First-principles data

Task: estimate the r2SCAN+U result for radium cobalt tantalum oxide (Ra3CoTa2O9) (P-3m1).
Answer: absolute local spin moment on Co including SOC 2.67 μ_B

Task: estimate the r2SCAN+rVV10 result for scandium plutonium chloride (ScPuCl6) (C2/m).
Answer: absolute local spin moment on Pu including SOC 4.52 μ_B and total spin magnetization with SOC 4.85 μB per formula unit